First-principles data

crystal	system	method	remark	surface stress component parallel to the 5.13 Å lattice vector (positive = tensile) [N/m]	surface stress f⊥ (perpendicular to the 5.13 Å cell edge, positive for tension) [N/m]	absolute shear surface stress along the 5.13 Å lattice vector [N/m]
freestanding (001)-oriented monoclinic ZrO₂ (P21/c) thin film with a thickness of 6 cation layers	1 × 3 O removed and 1 × 2 N added per 27 Å² of each surface	r2SCAN+rVV10	not checked against measurements	-0.24	4.90	4.27